Relaxed structures from a DFT study of Be on Ga's site next to Ca on Ga's site in Ga2O3 (C2/m)

They can include metastable forms and reference structures, such as a clean host or a free molecule. Learned potentials proposed many of the starting structures, and made any amorphous part.

A periodic cell (BeCaGa66O102, charge -2), relaxed in DD-r2SCAN (26.5% exact exchange):
170
Lattice="-3.3153 -4.5262 -11.2031 -1.3831 -12.0698 5.6015 -10.7797 6.0349 -5.6015" pbc="T T T"
Ga -13.411 1.503 -15.158
O -12.939 -4.535 -13.389
O -12.95 -1.517 -13.4
O -12.972 1.497 -13.396
Ga -10.093 -2.998 -12.847
Ga -10.096 0.038 -12.849
O -9.105 -1.482 -12.581
O -9.101 -4.504 -12.534
Ga -13.276 -6.034 -12.215
Ga -13.277 -3.028 -12.233
Ga -13.31 -0.01 -12.247
O -5.331 -4.525 -11.567
O -11.418 -3.005 -11.569
O -11.436 0.01 -11.574
O -11.409 -6.026 -11.523
O -7.372 -6.037 -10.862
O -7.366 -3.009 -10.866
O -13.472 -1.505 -10.857
O -13.46 -7.55 -10.839
O -13.445 -4.539 -10.837
Ga -11.591 -10.552 -10.158
Ga -5.51 -6.042 -10.159
Ga -5.502 -3.016 -10.16
Ga -11.595 -1.513 -10.191
Ga -11.597 1.514 -10.173
Ga -11.613 -7.525 -10.077
Ga -11.59 -4.59 -10.035
O -9.708 -7.575 -9.89
O -3.61 -6.039 -9.852
O -9.71 -1.488 -9.892
O -9.662 -4.529 -9.764
O -9.702 1.503 -9.837
Ga -8.704 -6.085 -9.56
Ga -8.699 -2.977 -9.58
Ga -8.708 -9.055 -9.543
Ga -8.714 -0.002 -9.544
O -11.925 -12.069 -9.013
O -11.945 -9.069 -8.997
O -5.784 -7.573 -9.036
O -5.832 -4.527 -9.009
O -11.974 -2.997 -9.049
O -5.785 -1.489 -9.03
O -11.936 -0.003 -9.022
O -11.94 3.025 -9.034
O -11.942 -6.08 -8.915
O -8.063 -6.287 -7.906
O -8.113 -2.779 -7.905
O -8.26 -12.068 -7.784
O -8.284 -9.092 -7.78
O -8.271 0.048 -7.786
Ga -5.422 -7.561 -7.253
Be -11.508 -6.044 -7.294
Ga -11.553 -3.093 -7.274
Ga -5.382 -1.499 -7.253
Ga -11.469 -0.039 -7.259
Ga -11.484 3.007 -7.277
Ga -5.385 -10.57 -7.248
Ga -11.46 -8.948 -7.239
Ga -5.397 -4.534 -7.228
O -10.816 -4.678 -7.056
O -4.398 -12.079 -6.968
O -10.512 -10.516 -6.959
O -4.398 -9.064 -6.972
O -10.556 -7.403 -6.997
O -4.416 -6.058 -6.982
O -4.409 -3.017 -6.978
O -10.515 -1.57 -6.985
O -10.505 1.495 -6.973
O -10.5 4.515 -6.964
Ga -8.663 -7.552 -6.65
Ca -8.704 -4.545 -6.719
Ga -8.59 -13.578 -6.642
Ga -8.615 -10.566 -6.622
Ga -2.522 -3.022 -6.642
Ga -8.588 -1.482 -6.639
Ga -8.602 1.526 -6.627
O -6.713 -13.575 -5.975
O -6.716 -10.578 -5.961
O -12.813 -9.066 -5.969
O -12.783 -6.074 -6.004
O -6.708 1.525 -5.959
O -6.701 -7.599 -5.937
O -6.683 -1.456 -5.944
O -6.583 -4.526 -5.842
O -2.687 -1.522 -5.255
O -8.764 -12.076 -5.234
O -8.771 -9.091 -5.237
O -8.726 -6.216 -5.157
O -2.697 -4.534 -5.248
O -8.729 -2.839 -5.163
O -8.755 0.035 -5.242
O -8.764 3.021 -5.239
Ga -6.872 -12.059 -4.574
Ga -6.88 -9.043 -4.57
Ga -12.955 -7.523 -4.631
Ga -6.885 -6.04 -4.559
Ga -6.881 -3.016 -4.552
Ga -6.866 0.001 -4.562
Ga -6.879 3.019 -4.563
O -4.99 -15.095 -4.259
O -4.976 -12.064 -4.254
O -11.021 -4.517 -4.25
O -4.976 -9.061 -4.236
O -11.088 -7.569 -4.215
O -4.983 -6.049 -4.2
O -4.981 -3 -4.202
O -11.084 -1.497 -4.222
O -4.97 0.018 -4.228
O -11.061 1.495 -4.249
Ga -4.015 -13.583 -3.96
Ga -3.992 -10.563 -3.951
Ga -10.09 -6.064 -3.963
Ga -4.022 -4.525 -3.953
Ga -3.992 -1.497 -3.956
Ga -10.099 3.012 -3.953
Ga -10.092 -9.064 -3.948
Ga -4 -7.553 -3.943
Ga -10.07 -2.99 -3.934
Ga -10.074 -0.006 -3.949
O -7.211 -10.558 -3.41
O -7.187 -7.563 -3.385
O -7.251 -4.524 -3.383
O -7.183 -1.482 -3.381
O -7.217 1.514 -3.411
O -3.578 -13.604 -2.205
O -3.558 -10.54 -2.193
O -9.642 -9.046 -2.184
O -3.558 -7.544 -2.176
O -9.656 -6.041 -2.186
O -3.556 -4.525 -2.188
O -9.628 -3.009 -2.169
O -3.543 -1.497 -2.192
O -3.545 1.515 -2.194
Ga -6.757 -10.567 -1.646
Ga -6.767 -7.54 -1.63
Ga -6.786 -4.516 -1.629
Ga -6.771 -1.492 -1.615
O -5.758 -12.065 -1.37
O -11.865 -4.535 -1.364
O -5.786 -3.01 -1.361
O -5.79 -9.051 -1.339
O -5.792 -6.024 -1.342
Ga -3.825 -12.077 -1.066
Ga -3.906 -9.054 -1.02
Ga -9.984 -7.539 -1.037
Ga -3.897 -6.03 -1.032
Ga -9.968 -4.527 -1.036
Ga -3.891 -3.012 -1.043
Ga -3.886 0.005 -1.041
O -8.106 -7.546 -0.352
O -2.021 -6.037 -0.361
O -2.022 -3.023 -0.374
O -2.055 -9.021 -0.34
O -8.117 -4.544 -0.349
O -4.049 -10.557 0.349
O -4.074 -7.528 0.372
O -10.15 -6.045 0.363
O -4.06 -4.527 0.367
Ga -2.134 -10.599 0.958
Ga -2.194 -7.56 1.045
Ga -2.177 -4.544 1.024
O -6.366 -9.051 1.37
O -6.383 -6.037 1.367
Ga -5.358 -10.552 1.641
Ga -5.396 -7.537 1.659
O -2.511 -12.065 2.17
O -2.511 -9.082 2.177
O -2.532 -6.044 2.193
Ga -2.075 -12.075 3.933
Ga -2.069 -9.063 3.936

A periodic cell (BeCaGa66O102), relaxed in r2SCAN:
170
Lattice="-3.3555 -4.5596 -11.2827 -1.3864 -12.1589 5.6413 -10.8701 6.0794 -5.6413" pbc="T T T"
Ga -13.52 1.516 -15.262
O -13.008 -4.578 -13.459
O -13.079 -1.513 -13.485
O -13.045 1.538 -13.491
Ga -10.21 -3.02 -12.899
Ga -10.178 0.029 -12.939
O -9.19 -1.496 -12.653
O -9.22 -4.562 -12.644
Ga -13.418 -6.079 -12.28
Ga -13.377 -3.053 -12.287
Ga -13.398 0.007 -12.327
O -11.528 -6.245 -11.608
O -5.397 -4.562 -11.644
O -11.537 -2.939 -11.623
O -11.513 0.042 -11.638
O -13.715 -4.593 -10.961
O -7.412 -6.118 -10.949
O -7.425 -3.014 -10.946
O -13.59 -1.479 -10.926
O -13.56 -7.591 -10.846
Ga -11.677 -10.721 -10.275
Ga -11.622 -7.753 -10.336
Ga -5.544 -6.084 -10.251
Ga -5.564 -3.042 -10.243
Ga -11.68 -1.499 -10.208
Ga -11.678 1.545 -10.244
O -9.738 -7.628 -9.941
O -3.642 -6.082 -9.918
Ca -11.713 -4.655 -9.902
O -9.567 -4.569 -9.854
O -9.75 -1.521 -9.877
O -9.762 1.535 -9.92
Ga -8.768 -9.148 -9.638
Ga -8.709 -6.12 -9.615
Ga -8.707 -3.019 -9.589
Ga -8.789 0.01 -9.597
O -12.055 -9.212 -9.16
O -12.036 -12.185 -9.075
O -5.903 -7.601 -9.076
O -5.938 -4.566 -9.087
O -5.953 -1.526 -9.073
O -12.018 0.061 -9.076
O -12.013 3.071 -9.096
O -12.155 -2.775 -8.907
O -11.759 -6.615 -8.5
O -8.345 -12.134 -7.835
O -8.389 -9.08 -7.839
O -8.304 -6.107 -7.824
O -8.33 -3.037 -7.791
O -8.301 0.008 -7.829
Ga -11.722 -9.101 -7.388
O -10.976 -7.319 -7.42
Ga -5.452 -13.681 -7.296
Ga -5.434 -10.638 -7.288
Ga -5.36 -7.593 -7.322
Ga -5.484 -4.555 -7.309
Ga -5.459 -1.506 -7.302
Ga -11.566 0.002 -7.303
Ga -11.565 3.034 -7.319
Ga -11.564 -2.997 -7.218
O -4.463 -12.17 -7.013
O -10.623 -10.552 -7.035
O -4.423 -9.127 -7.023
O -4.44 -6.043 -7.026
Be -11.656 -5.889 -6.956
O -10.705 -4.626 -7.031
O -4.483 -3.037 -7.023
O -10.569 1.524 -7.013
O -10.576 4.557 -7.045
O -10.554 -1.487 -6.93
Ga -8.674 -13.676 -6.696
Ga -8.704 -10.619 -6.682
Ga -8.485 -7.58 -6.677
Ga -8.763 -4.571 -6.697
Ga -2.585 -3.036 -6.675
Ga -8.662 -1.508 -6.655
Ga -8.668 1.521 -6.678
O -6.792 -13.663 -5.999
O -6.795 -10.607 -6
O -12.931 -9.091 -6.009
O -6.698 -7.595 -5.996
O -12.883 -6.018 -5.98
O -6.807 -4.573 -5.996
O -6.782 -1.521 -5.979
O -6.783 1.522 -5.99
O -8.853 -12.12 -5.283
O -8.848 -9.056 -5.321
O -8.854 -6.112 -5.323
O -2.709 -4.532 -5.287
O -8.86 -3.061 -5.262
O -2.714 -1.502 -5.285
O -8.825 0.005 -5.251
O -8.833 3.037 -5.285
Ga -6.984 -12.16 -4.594
Ga -6.939 -9.113 -4.583
Ga -13.08 -7.563 -4.617
Ga -6.919 -6.06 -4.598
Ga -6.958 -3.045 -4.6
Ga -6.956 -0.009 -4.552
Ga -6.945 3.009 -4.58
O -11.14 -7.593 -4.42
O -5.05 -15.212 -4.262
O -5.026 -6.07 -4.253
O -11.164 -4.553 -4.25
O -5.042 -3.043 -4.269
O -5.045 -0.004 -4.268
O -11.153 1.508 -4.253
O -5.092 -12.181 -4.249
O -5.055 -9.087 -4.245
O -11.174 -1.515 -4.218
Ga -4.075 -13.688 -3.963
Ga -4.13 -10.639 -4
Ga -10.175 -9.103 -3.991
Ga -4.018 -7.588 -3.963
Ga -10.178 -6.079 -3.998
Ga -4.033 -4.552 -3.976
Ga -4.053 -1.52 -3.981
Ga -10.166 3.034 -3.974
Ga -10.178 -3.033 -3.943
Ga -10.158 -0.007 -3.94
O -7.319 -10.625 -3.435
O -7.309 -7.583 -3.448
O -7.321 -4.567 -3.445
O -7.306 -1.54 -3.413
O -7.292 1.515 -3.409
O -3.603 -13.686 -2.196
O -3.538 -10.652 -2.248
O -9.71 -9.115 -2.221
O -3.618 -7.587 -2.181
O -9.723 -6.101 -2.229
O -3.562 -4.559 -2.205
O -9.736 -3.054 -2.167
O -3.574 -1.514 -2.214
O -3.586 1.517 -2.213
Ga -6.841 -10.641 -1.656
Ga -6.815 -7.604 -1.677
Ga -6.809 -4.566 -1.691
Ga -6.85 -1.536 -1.628
O -5.836 -12.154 -1.386
O -5.832 -9.129 -1.388
O -5.834 -6.082 -1.375
O -11.977 -4.563 -1.352
O -5.823 -3.051 -1.39
Ga -3.899 -12.15 -1.056
Ga -3.917 -9.123 -1.054
Ga -10.062 -7.613 -1.054
Ga -10.073 -4.59 -1.063
Ga -3.911 -3.04 -1.057
Ga -3.946 0 -1.05
Ga -3.921 -6.077 -1.034
O -8.161 -7.62 -0.374
O -2.03 -6.083 -0.351
O -8.166 -4.629 -0.407
O -2.017 -3.054 -0.365
O -2.055 -9.101 -0.308
O -4.108 -10.637 0.339
O -10.233 -6.103 0.333
O -4.095 -7.595 0.372
O -4.075 -4.571 0.358
Ga -2.185 -4.567 1.044
Ga -2.214 -10.633 1.051
Ga -2.215 -7.597 1.072
O -6.421 -9.126 1.371
O -6.415 -6.098 1.369
Ga -5.434 -10.647 1.654
Ga -5.424 -7.614 1.666
O -2.552 -12.153 2.212
O -2.584 -9.125 2.224
O -2.572 -6.069 2.223
Ga -2.096 -12.163 3.982

A periodic cell (BeCaGa66O102, charge -1, net moment 1 μB), relaxed in r2SCAN:
170
Lattice="-3.3555 -4.5596 -11.2827 -1.3864 -12.1589 5.6413 -10.8701 6.0794 -5.6413" pbc="T T T"
Ga -13.543 -1.515 -15.263
Ga -13.534 1.508 -15.268
O -13.044 -4.571 -13.502
O -13.039 -1.536 -13.496
O -13.056 1.52 -13.493
Ga -10.185 -3.039 -12.97
Ga -10.189 -0.012 -12.953
O -9.202 -4.553 -12.658
O -9.186 -1.524 -12.686
Ga -13.405 -6.08 -12.33
Ga -13.385 -3.063 -12.326
Ga -13.389 -0.011 -12.337
O -11.517 -6.083 -11.651
O -11.498 -3.061 -11.652
O -11.527 0 -11.653
O -5.404 -4.566 -11.606
O -13.58 -7.617 -10.939
O -7.525 -6.074 -10.896
O -13.551 -4.566 -10.938
O -7.441 -3.038 -10.948
O -13.57 -1.528 -10.934
Ga -11.67 -7.585 -10.251
Ga -11.692 -1.52 -10.252
Ga -11.677 -10.625 -10.244
Ga -5.637 -6.081 -10.207
Ga -11.601 -4.589 -10.222
Ga -5.57 -3.048 -10.215
Ga -11.697 1.521 -10.231
O -9.799 -1.526 -9.978
O -9.734 -7.455 -9.936
O -3.678 -6.079 -9.897
O -9.788 1.504 -9.908
Be -8.81 -6.094 -9.838
O -9.685 -4.689 -9.848
Ga -8.813 -3.07 -9.681
Ga -8.79 -9.014 -9.599
Ga -8.794 -0.028 -9.617
O -12.031 -12.147 -9.088
O -12.019 -9.105 -9.086
O -5.883 -7.616 -9.064
O -12.117 -6.103 -9.114
O -12.047 -3.04 -9.124
O -5.85 -1.506 -9.094
O -12.055 0.002 -9.083
O -12.053 3.04 -9.071
O -5.937 -4.567 -9.021
O -8.397 -6.493 -8.251
O -8.201 -2.775 -8.006
O -8.32 -12.176 -7.849
O -8.353 -9.19 -7.829
O -8.339 0.057 -7.848
Ga -5.437 -10.648 -7.304
Ga -11.58 -9.133 -7.306
Ga -5.406 -7.622 -7.302
Ga -11.675 -6.108 -7.339
Ga -5.362 -4.56 -7.266
Ga -11.667 -3.012 -7.329
Ga -5.454 -1.515 -7.312
Ga -11.584 0.012 -7.308
Ga -11.6 3.052 -7.293
O -10.815 -4.563 -7.054
O -4.445 -12.164 -7.02
O -10.595 -10.653 -7.007
O -4.426 -9.142 -7.016
O -10.611 -7.597 -7.027
O -4.409 -6.107 -7.021
O -4.423 -3.013 -7.023
O -10.614 -1.519 -7.038
O -10.601 1.537 -7.014
O -10.593 4.565 -7.009
Ca -8.668 -4.612 -6.93
Ga -8.659 -13.7 -6.694
Ga -8.681 -10.687 -6.673
Ga -8.696 -7.695 -6.665
Ga -2.53 -3.035 -6.681
Ga -8.677 -1.495 -6.71
Ga -8.684 1.543 -6.683
O -6.771 -13.678 -6.005
O -6.769 -10.651 -5.997
O -12.912 -9.128 -5.997
O -6.773 -7.619 -6.043
O -12.949 -6.109 -5.971
O -6.76 -1.485 -5.999
O -6.779 1.542 -6.006
O -6.629 -4.589 -5.93
O -8.833 -12.177 -5.278
O -8.837 -9.169 -5.269
O -8.814 -6.251 -5.277
O -2.714 -4.559 -5.281
O -8.814 -2.917 -5.266
O -2.722 -1.526 -5.269
O -8.839 0.032 -5.293
O -8.844 3.058 -5.284
Ga -6.918 -12.162 -4.605
Ga -6.925 -9.135 -4.595
Ga -13.09 -7.595 -4.578
Ga -6.937 -6.084 -4.617
Ga -6.958 -3.045 -4.618
Ga -6.942 -0.001 -4.607
Ga -6.942 3.049 -4.607
O -5.037 -15.206 -4.26
O -5.004 -12.155 -4.269
O -5.01 -9.132 -4.27
O -11.18 -7.614 -4.26
O -11.139 -4.566 -4.273
O -11.177 -1.516 -4.265
O -5.031 0.019 -4.266
O -11.166 1.517 -4.268
O -5.02 -6.096 -4.241
O -5.042 -3.033 -4.241
Ga -4.032 -13.687 -3.977
Ga -3.995 -10.645 -3.977
Ga -10.187 -9.134 -3.974
Ga -4.024 -7.608 -3.971
Ga -10.154 -6.102 -4.003
Ga -4.052 -4.556 -3.968
Ga -10.151 -3.027 -4.003
Ga -4.058 -1.511 -3.962
Ga -10.17 -0.004 -3.989
O -7.295 1.529 -3.456
O -7.281 -10.647 -3.44
O -7.257 -7.619 -3.448
O -7.336 -4.572 -3.447
O -7.271 -1.51 -3.436
O -3.56 -13.675 -2.201
O -3.562 -10.635 -2.191
O -9.709 -9.102 -2.205
O -3.564 -7.602 -2.193
O -9.707 -6.079 -2.214
O -3.59 -4.545 -2.189
O -9.71 -3.038 -2.214
O -3.582 -1.517 -2.191
O -3.57 1.502 -2.201
Ga -6.832 -10.639 -1.665
Ga -6.827 -7.601 -1.671
Ga -6.843 -4.567 -1.685
Ga -6.825 -1.519 -1.667
O -5.837 -12.155 -1.378
O -5.838 -9.121 -1.373
O -5.843 -6.079 -1.38
O -11.972 -4.568 -1.37
O -5.858 -3.052 -1.366
Ga -10.06 -4.554 -1.059
Ga -3.945 -12.159 -1.03
Ga -3.943 -9.116 -1.026
Ga -10.064 -7.586 -1.049
Ga -3.937 -6.067 -1.04
Ga -3.954 -3.018 -1.005
Ga -3.949 -0.02 -1.008
O -8.162 -7.589 -0.366
O -2.049 -6.063 -0.356
O -8.161 -4.552 -0.362
O -2.078 -9.086 -0.333
O -2.057 -3.028 -0.343
O -4.099 -10.632 0.367
O -4.112 -7.573 0.365
O -10.22 -6.079 0.356
O -4.103 -4.543 0.376
Ga -2.19 -10.64 1.049
Ga -2.207 -4.561 1.044
Ga -2.215 -7.596 1.054
O -6.418 -9.092 1.374
O -6.417 -6.013 1.377
Ga -5.43 -10.619 1.674
Ga -5.448 -7.55 1.666
O -2.559 -12.151 2.221
O -2.554 -9.124 2.209
O -2.56 -6.078 2.21
Ga -2.11 -12.157 3.998
Ga -2.082 -9.123 3.978

A periodic cell (BeCaGa66O102, charge -2), relaxed in r2SCAN:
170
Lattice="-3.3555 -4.5596 -11.2827 -1.3864 -12.1589 5.6413 -10.8701 6.0794 -5.6413" pbc="T T T"
Ga -13.534 1.514 -15.263
O -13.047 -4.569 -13.484
O -13.058 -1.529 -13.494
O -13.081 1.508 -13.491
Ga -10.188 -3.02 -12.939
Ga -10.191 0.038 -12.942
O -9.192 -1.494 -12.673
O -9.188 -4.537 -12.624
Ga -13.395 -6.078 -12.303
Ga -13.395 -3.051 -12.321
Ga -13.429 -0.01 -12.335
O -11.538 0.01 -11.653
O -11.512 -6.071 -11.602
O -5.386 -4.559 -11.647
O -11.52 -3.029 -11.647
O -13.579 -7.605 -10.918
O -7.444 -6.081 -10.941
O -13.564 -4.572 -10.916
O -7.437 -3.031 -10.945
O -13.59 -1.517 -10.936
Ga -11.697 -1.525 -10.261
Ga -11.693 -10.629 -10.229
Ga -5.565 -6.086 -10.231
Ga -5.557 -3.038 -10.232
Ga -11.7 1.525 -10.244
Ga -11.716 -7.578 -10.146
Ga -11.692 -4.624 -10.105
O -9.795 -7.63 -9.959
O -9.797 -1.499 -9.96
O -3.65 -6.084 -9.92
O -9.79 1.515 -9.905
O -9.747 -4.562 -9.828
Ga -8.788 -9.123 -9.61
Ga -8.782 -6.131 -9.623
Ga -8.777 -2.998 -9.643
Ga -8.794 -0.001 -9.61
O -12.037 -12.158 -9.077
O -12.056 -9.135 -9.061
O -5.848 -7.629 -9.1
O -5.898 -4.561 -9.073
O -12.085 -3.02 -9.112
O -5.849 -1.5 -9.094
O -12.048 -0.004 -9.086
O -12.052 3.048 -9.099
O -12.048 -6.123 -8.974
O -8.13 -6.329 -7.959
O -8.177 -2.804 -7.958
O -8.324 -12.158 -7.839
O -8.351 -9.158 -7.835
O -8.335 0.048 -7.841
Ga -5.436 -10.648 -7.302
Ga -11.554 -9.013 -7.292
Ga -5.474 -7.617 -7.306
Be -11.607 -6.087 -7.345
Ga -5.449 -4.567 -7.279
Ga -11.647 -3.118 -7.327
Ga -5.434 -1.509 -7.306
Ga -11.566 -0.04 -7.313
Ga -11.582 3.029 -7.332
O -10.905 -4.715 -7.104
O -4.442 -12.168 -7.02
O -10.602 -10.594 -7.01
O -4.441 -9.13 -7.024
O -10.651 -7.453 -7.049
O -4.459 -6.102 -7.034
O -4.452 -3.039 -7.03
O -10.604 -1.582 -7.037
O -10.595 1.505 -7.025
O -10.59 4.548 -7.015
Ca -8.782 -4.578 -6.771
Ga -8.665 -13.678 -6.691
Ga -8.69 -10.645 -6.671
Ga -8.743 -7.606 -6.699
Ga -2.55 -3.045 -6.691
Ga -8.663 -1.494 -6.688
Ga -8.678 1.537 -6.676
O -12.885 -6.119 -6.051
O -6.772 -13.675 -6.015
O -6.776 -10.654 -6.001
O -12.918 -9.132 -6.01
O -6.762 -7.652 -5.979
O -6.744 -1.47 -5.985
O -6.768 1.535 -5.999
O -6.646 -4.56 -5.884
O -8.838 -12.165 -5.273
O -8.847 -9.156 -5.277
O -2.725 -4.567 -5.288
O -2.715 -1.533 -5.296
O -8.83 0.034 -5.282
O -8.839 3.044 -5.279
O -8.802 -6.256 -5.197
O -8.805 -2.865 -5.204
Ga -13.06 -7.578 -4.664
Ga -6.931 -12.148 -4.606
Ga -6.94 -9.109 -4.601
Ga -6.945 -6.084 -4.592
Ga -6.941 -3.038 -4.584
Ga -6.925 0.002 -4.593
Ga -6.938 3.042 -4.594
O -5.034 -15.206 -4.287
O -5.02 -12.153 -4.282
O -5.021 -9.127 -4.265
O -11.112 -4.55 -4.278
O -11.174 -1.509 -4.251
O -5.014 0.017 -4.256
O -11.151 1.506 -4.277
O -11.178 -7.623 -4.244
O -5.028 -6.094 -4.229
O -5.026 -3.022 -4.232
Ga -4.052 -13.683 -3.985
Ga -4.029 -10.64 -3.976
Ga -10.176 -9.13 -3.974
Ga -4.036 -7.608 -3.968
Ga -10.171 -6.108 -3.988
Ga -4.059 -4.558 -3.979
Ga -10.151 -3.012 -3.96
Ga -4.028 -1.509 -3.982
Ga -10.157 -0.007 -3.975
Ga -10.182 3.034 -3.978
O -7.28 -10.635 -3.435
O -7.257 -7.618 -3.41
O -7.321 -4.558 -3.409
O -7.252 -1.493 -3.406
O -7.286 1.526 -3.435
O -3.599 -13.704 -2.22
O -3.579 -10.618 -2.208
O -9.71 -9.113 -2.199
O -3.58 -7.6 -2.191
O -9.723 -6.085 -2.2
O -3.578 -4.558 -2.203
O -9.696 -3.031 -2.183
O -3.564 -1.508 -2.207
O -3.566 1.525 -2.209
Ga -6.812 -10.645 -1.66
Ga -6.822 -7.595 -1.645
Ga -6.842 -4.549 -1.644
Ga -6.826 -1.503 -1.629
O -5.805 -12.154 -1.382
O -5.836 -9.118 -1.351
O -5.839 -6.068 -1.354
O -11.959 -4.568 -1.377
O -5.833 -3.033 -1.374
Ga -3.857 -12.166 -1.073
Ga -3.923 -3.034 -1.052
Ga -3.937 -9.12 -1.029
Ga -10.063 -7.595 -1.045
Ga -3.929 -6.074 -1.041
Ga -10.047 -4.56 -1.043
Ga -3.918 0.004 -1.049
O -8.168 -7.601 -0.352
O -2.036 -6.082 -0.361
O -2.037 -3.046 -0.374
O -2.069 -9.088 -0.34
O -8.18 -4.576 -0.349
O -4.08 -10.636 0.349
O -4.105 -7.585 0.372
O -10.228 -6.089 0.364
O -4.091 -4.561 0.367
Ga -2.148 -10.677 0.966
Ga -2.191 -4.577 1.032
Ga -2.209 -7.615 1.054
O -6.413 -9.119 1.382
O -6.43 -6.082 1.379
Ga -5.397 -10.631 1.655
Ga -5.436 -7.593 1.673
O -2.536 -12.155 2.184
O -2.537 -9.149 2.191
O -2.558 -6.088 2.208
Ga -2.086 -12.164 3.958
Ga -2.08 -9.13 3.961
